Li4MnBr6F in F-43m | r2SCAN+U+rVV10 | shortest Li–F distance 1.88 Å | shortest Li–Br distance 2.52 Å | shortest Mn–Br distance 2.58 Å